| Compound | Space group | Case | observed | Functional | Calculated VBM–CBM gap [eV] |
|---|---|---|---|---|---|
| trigonal W2Mo2S3Se5 | P3m1 | - | - | GFN1-xTB (tight binding) | 0.8 |
| rhombohedral PtNi3 | R-3m | no spin | - | r2SCAN meta-GGA | 0.0 |
| trigonal InAlN2 | P3m1 | - | Al0.5In0.5N (alloy, wurtzite, P63mc): optical gap = 2.56 eV (film, sputtered on sapphire, degenerate n-type 10^20-10^21 cm-3, Burstein-Moss shifted) | DFT-LDA | 0.7 |
| orthorhombic AlB3N4 | Imm2 | at 2 GPa | - | PBE+D3(BJ) | 2.0 |
| CuSbF4 | Cmmm | at 3 GPa | - | DFT-LDA | 0.0 |
| Mg3FeSi2O8 | Pmc21 | +2.25% uniaxial strain along [010] | - | DFT (PBEsol) | 0.2 |
| HfNbS4 | - | sheet | - | r2SCAN meta-GGA | 0.0 |
| rock-salt boron nitride | - | - | BN (phase not stated): band gap = 6.4 eV (300 K, indirect) | DFT-LDA | 1.6 |